At the r2SCAN+rVV10 level, SiH2(NEt2)2 adsorbed on α-cristobalite SiO2(101) with 4.9 single silanols per nm² (molecularly adsorbed at 0.61 per nm²) shows a net Bader charge on the adsorbate of 0.12 e and a vacuum level shift on adsorption of -0.83 eV.

According to r2SCAN+rVV10, AlH3(NMe3) adsorbed on Ru(0001), with a full layer of H in fcc hollows (molecularly adsorbed at 0.99 per nm²) has a net Bader charge on the adsorbate of 0.66 e and a work function change on adsorption of -1.77 eV.

At the r2SCAN+rVV10 level, clean Si0.5Ge0.5(100)-p(2×2) with buckled dimers and adsorbed O3 (molecularly adsorbed at 0.82 per nm²) (remark: one random arrangement of the alloy; at best metastable, as a reacted form is lower in r2SCAN+rVV10) shows a net Bader charge on the adsorbate of -1.48 e and a vacuum level shift on adsorption of 0.50 eV.

At the rev-vdW-DF2 level, SiClF adsorbed on Si-terminated PtSi(011) (axes b < a < c) shows a net Bader charge on the adsorbate of 0.22 e, a work function change on adsorption (one adsorbate per 1.58 nm²) of 0.23 eV and a highest harmonic wavenumber of the adsorbate of 801 cm-1.

According to rev-vdW-DF2, Sc(CH3NC(CH3)NCH2)(Me-amd)2 adsorbed on Al/Sc-terminated Al3Sc(111) (Me-amd: N,N'-dimethylacetamidinate) has a net Bader charge on the adsorbate of -1.18 e, a work function change on adsorption (one adsorbate per 2.03 nm²) of -1.34 eV and a highest harmonic wavenumber of the adsorbate of 3061 cm-1.

At the r2SCAN+rVV10 level, HCl on F-terminated TiN(111), with a full F layer occupying the next N layer's sites (molecularly adsorbed at 1.08 per nm²) (remark: an idealized termination) shows a net Bader charge on the adsorbate of 0.00 e and a work function change on adsorption of 0.36 eV.

According to r2SCAN+rVV10, HCl on a suspended single layer of WS2 (molecularly adsorbed at 0.72 per nm²) has a net Bader charge on the adsorbate of -0.02 e and a vacuum level shift on adsorption of 0.27 eV.

At the r2SCAN+rVV10 level, SiMe4 adsorbed on hydroxylated anatase TiO2(001), with 4.7 terminal OH per nm² (molecularly adsorbed at 0.78 per nm²) (remark: the real surface's reconstruction is left out) shows a net Bader charge on the adsorbate of 0.03 e and a vacuum level shift on adsorption of -0.13 eV.

At the rev-vdW-DF2 level, MoF6 adsorbed on Mo(110) precovered with 23.2 B per nm² (1.12 nm² cell) shows a net Bader charge on the adsorbate of -0.25 e, a work function change on adsorption of 0.52 eV and a highest harmonic wavenumber of the adsorbate of 704 cm-1.

According to r2SCAN+rVV10, BuNH2 adsorbed on 4H-SiC(0001), with one OH on each top Si atom (molecularly adsorbed at 1.02 per nm²) (remark: an idealized termination) has a net Bader charge on the adsorbate of 0.10 e and a vacuum level shift on adsorption of -0.59 eV.

According to rev-vdW-DF2, CHC on Ir(111) with 7.8 preadsorbed O atoms per nm² (slab cell with a surface area of 1.03 nm²) has a net Bader charge on the adsorbate of -0.34 e, a work function change on adsorption of -0.34 eV and a highest harmonic wavenumber of the adsorbate of 3152 cm-1.

At the rev-vdW-DF2 level, Ta(CH3)Cl4 adsorbed on Al-terminated Al3Ta(110) shows a net Bader charge on the adsorbate of -1.78 e, a work function change on adsorption (one adsorbate per 1.4 nm²) of 0.55 eV and a highest harmonic wavenumber of the adsorbate of 3021 cm-1.

At the r2SCAN+rVV10 level, atomic N adsorbed on a free sheet of graphene (surface coverage 0.77 /nm²) shows a net Bader charge on the adsorbate of -0.56 e, a work function change on adsorption of 0.40 eV and a magnitude of the adsorbate's Hirshfeld spin moment of 0.75 μB.

According to rev-vdW-DF2, the CH2CCHC adsorbate on Co(0001) has a net Bader charge on the adsorbate of -0.93 e, a work function change on adsorption (one adsorbate per 0.85 nm²) of -0.45 eV and a highest harmonic wavenumber of the adsorbate of 3010 cm-1.

According to r2SCAN+rVV10, AlCl3 on H-terminated Si(110), all top-layer Si dangling bonds capped by H (molecularly adsorbed at 0.80 per nm²) (remark: some Bader basins are ill defined) has a net Bader charge on the adsorbate of -0.01 e.

According to r2SCAN+rVV10, EtCOOH adsorbed on amorphous Si2N2O with 1.7 NH2, 3.4 OH and 3.4 NH per nm² (molecularly adsorbed at 0.85 per nm²) (remark: one small patch, and a learned potential made the glass; the surface is metastable, as it has a lower form) has a net Bader charge on the adsorbate of -0.06 e and a vacuum level shift on adsorption of -0.06 eV.